Computed values

Calculations on AgNi$_2$Si (I4/mcm) with DFT-HSE06 (remark: doubtful: it includes the strain energy of another functional's geometry) yield a ΔH$_f$ of -0.08 eV atom⁻¹.
Calculations on LaPdMnGe2 (I-4m2) (+2% biaxial strain in the (110) plane, other dimensions held) with AM05+SOC yield a calculated band gap E$_g$ of 0.00 eV.